First-principles data

| Compound | Space group | System | Functional | Remark | Result |
|---|---|---|---|---|---|
| diamond(100)-(2×1), with one H on each dimer atom, after replacing 4.0 H per nm² by Br | - | removal of one surface atom as CBr4(g), cell area 1.01 nm² | rev-vdW-DF2//r²SCAN+rVV10 | not checked against measurements; an upper bound | E_removal (easiest site found, any ligands from the surface) 12.96 eV |
| Ni2Si | Pnma | Nb impurity, Δμi ≤ 0 and vacancy E_f ≥ 0 as the only bounds on the rich limits, no limits from other compounds | optB86b-vdW on r²SCAN geometries | the same calculation in r2SCAN missed its lab check | Ni-rich equilibrium activation enthalpy of diffusion via V_Ni, with its most stable site as the zero of energy 3.44 eV; Si-rich equilibrium activation enthalpy of diffusion via V_Ni, with its most stable site as the zero of energy 1.87 eV |
| gaseous TiCl2(NH2)2 | - | name: diamidodichlorotitanium | binary-encounter-Bethe (BEB) theory on G0W0 levels//ωB97X-D3(BJ) | not checked against measurements | ionization rate constant Kiz for Maxwellian electrons at Te = 2 eV 3.7e-16 m³/s; ionization rate constant Kiz for Maxwellian electrons at Te = 3 eV 3.4e-15 m³/s; ionization rate constant Kiz for Maxwellian electrons at Te = 5 eV 2.3e-14 m³/s; ionization rate constant Kiz for Maxwellian electrons at Te = 10 eV 1.2e-13 m³/s |
| α-cristobalite SiO2(101) with 4.9 single silanols per nm² | - | band of the Si-O stretch of OH bonded to Si (mixed with the motion of the slab's own bonds; one mode per cell) at the reacting site after the step O-HfCl3* + H2Se → O-HfCl2(SeH)* + HCl (earlier: HfCl4 binds at O-H and loses Cl as HCl), 1.6 nm² cell | r²SCAN+rVV10 | the product may have lower forms | average length of the stretching bonds 1.616 Å; bond-projected interatomic force constant in Cartesian coordinates 28.0 eV/Å²; weight of the assigned motion in the band 70 % |
| bilayer of α-In2Se3-type Al2Te3 (fourfold side down) on α-In2Se3-type Al2Te3 (fourfold side up) in AcBbA CbBaC stacking | - | stacking written from the bottom layer up, anion sites capitalized | optB86b-vdW | not checked against measurements | VBM relative to the vacuum level above -5.664 eV; conduction band edge Ec relative to the vacuum level on the upper side -4.892 eV |
| α-Al2O3 | R-3c | (Mg_{Al}–Mg_{Al}) defect complex, charge -1, spin 1/2, about C1 symmetry, nucleus: O with 4 Al at 1.85 to 1.99 Å, 2.62 Å from the atom with the most spin | PBEsol on HSE06 geometries | - | isotropic hyperfine parameter a for ¹⁷O -0.18 MHz; anisotropic part b of the ¹⁷O hyperfine interaction (A∥ = a_iso + 2b) -4.51 MHz; ¹⁷O NQCC 2.05 MHz; atomic spin population (Voronoi partitioning) 0.026 electrons |
| polar orthorhombic (Pca21) HfO2 with La on 12.5% of the cation sites and compensating vacancies on 3.12% of the O sites, with the dopants filling adjacent cation planes in turn, normal to the polar phase's b axis | - | stress-free, Hf28La4O62 cell, lowest unconstrained path found for polarization reversal in 32 formula units | r²SCAN+rVV10 | not checked against measurements | ferroelectric switching barrier 53.3 meV per formula unit |
| the reaction HF* → F* + H* on Si-terminated PtSi(011) (axes b < a < c) precovered with 5.7 F per nm² | - | 1.58 nm² cell | r²SCAN+rVV10//rev-vdW-DF2 | the same calculation in rev-vdW-DF2 missed its lab check on clean surfaces' barriers; the surface itself rearranges; the layer rearranges into a lower form than its reference; an adsorbed state may be short-lived; counts from the reactant's rearranged layer; the top may be too high, as its layer is in a higher form than the reactant's | activation energy of the reverse reaction from the separately adsorbed products 1.77 eV |